DFT results

NbRuSi in I4mm was studied in r2SCAN meta-GGA, where its formation energy from the elements equals -0.6 eV per atom.
Within PET-OMat-S (machine-learned potential), Al₃GaSb₂Bi₂ in #42 (-3% uniaxial strain along [010], other dimensions held) is found to have a min. optical phonon freq. at Γ (imag. as negative) of 45.57 cm^-1.
Sr₂MnO₃ in #71 was studied in r2SCAN meta-GGA, where its near-Fermi-level density of states (DOS, window half-width ≈ 0.4 eV) equals 0.107 states/eV per atom, its spin polarisation of the electronic states near the Fermi level equals 7.50 % and its highest spin moment of any atom equals 3.167 μ_B.
YCr₂Ga₂C in #123 was studied in rMS-RPBEl, where its net magnetization equals 0.5 μB per atom.